Simulation summary

GeNiO4Zn in P4122, no. 91; r2SCAN+U; rms displacement at 298 K (Zn, c): 0.072 Å; rms displacement at 298 K (Zn, perpendicular to c): 0.069 Å; rms displacement at 298 K (Ni, c): 0.064 Å; rms displacement at 298 K (Ni, perpendicular to c): 0.062 Å; rms displacement at 298 K (Ge, c): 0.057 Å; rms displacement at 298 K (Ge, perpendicular to c): 0.056 Å
Cs2O3Sn2 in Pnma, no. 62; r2SCAN+rVV10; rms displacement at 298 K (Cs, a): 0.157 Å; rms displacement at 298 K (Cs, b): 0.146 Å; rms displacement at 298 K (Cs, c): 0.153 Å; rms displacement at 298 K (Sn, a): 0.135 Å; rms displacement at 298 K (Sn, b): 0.110 Å; rms displacement at 298 K (Sn, c): 0.120 Å
Al2GeTe in I-42d, no. 122; r2SCAN+rVV10; rms displacement at 298 K (Al, c): 0.106 Å; rms displacement at 298 K (Al, perpendicular to c): 0.107 Å; rms displacement at 298 K (Ge, c): 0.097 Å; rms displacement at 298 K (Ge, perpendicular to c): 0.101 Å; rms displacement at 298 K (Te, c): 0.097 Å; rms displacement at 298 K (Te, perpendicular to c): 0.096 Å
triplite CuFLiO4S; r²SCAN; rms displacement at 298 K (S, a): 0.083 Å; rms displacement at 298 K (S, b): 0.073 Å; rms displacement at 298 K (S, c): 0.090 Å; rms displacement at 298 K (O, a): 0.118 Å; rms displacement at 298 K (O, b): 0.107 Å; rms displacement at 298 K (O, c): 0.115 Å